First-principles data

formula	case	functional	remark	departing fragment's kinetic energy normal to the surface at 161.8 fs [eV]	departing fragment's kinetic energy normal to the surface at 223.3 fs [eV]
hydroxylated monoclinic HfO2(001), with 7.6 bridging OH per nm², then modified (OH replaced by F: 5.7 per nm²)	recoil ejection of HfF from the surface, kick along the outward normal to the group HfF as a whole with ligands that it shared with its neighbours, which has 4 Hf-O, 1 Hf-F and 1 F-Hf bonds to the surface and whose Hf lies 1.16 Å below the highest atom, 1.06 nm² cell at 0 K, one trajectory after a recoil of 16.4 eV, the departing fragment being the kicked atoms with any ligands that hung on them, less any that have broken away	r²SCAN molecular dynamics	may be off, as the trajectory didn't conserve energy well	0.80	0.49